First-principles data

formula  space group  case  functional  remark  result
Li$_2$TeCl$_6$  P$\bar{3}$1m  2D form, 3 ML  PBEsol+D3(BJ)  -  average electron effective mass 1.16 m₀
AgBS2  R3c  -  GGA-PBEsol  -  enthalpy of formation -0.3 eV atom⁻¹
Ca5LaAg4Ga2  I4mm  far pair  r2SCAN+SOC  -  mean density of states in a window of roughly ±0.4 eV centred on E$_F$ 0.626 states/eV per atom
NbW2Mo8  C2/m  (100) surface, 5.6 Å film  HSE  -  calculated bandgap energy 0.0 eV
La6RhCo  R-3  (11-20) surface, 10.1 Å film  HSE  -  mean density of states in a window of roughly ±0.2 eV centred on E$_F$ 0.876 states/eV per atom
gamma-InSe  R3m  Ta substituting for Se (site 2 of 2), 1 in 14  r²SCAN  -  total magnetic moment per cell 1 μ_B; largest atomic spin magnetic moment 0.511 μ_B
MnPt$_2$Ni$_9$  -  (0001) slab, around 12 Å thick, {111} surface in the parent cubic setting, substitutional Pd on the outermost Ni sites  GGA-PBEsol  -  spin polarization P close to the Fermi level -49.83 %; largest atomic spin magnetic moment 3.603 μ_B
PtCoCu$_2$Al$_4$  I4/mmm  -  HSE12s  -  calculated bandgap energy 0.0 eV
LuAlNb$_2$O$_8$  P1  neutral $\mathrm{O_{i}}$, supercell of 36 atoms  HSE  -  maximum host-atom displacement 0.746 angstrom
Al3PAs2  Cmc21  (010) surface, 10.3 Å film  HSE12  doubtful: it includes the strain energy of another functional's geometry  surface energy γ 0.8 J m⁻²
La$_8$PtGe$_5$  I$\bar{4}$  $\mathrm{In_{Ge}}$ (site 2 of 2), 1-in-10 replacement  r2SCAN+D3(BJ)-ATM  -  substitution energy E$_{sub}$ 1.4 eV
Mo3VTe2Se6  Pm  -  r²SCAN  doubtful: it includes the strain energy of another functional's geometry  enthalpy of formation -0.6 eV atom⁻¹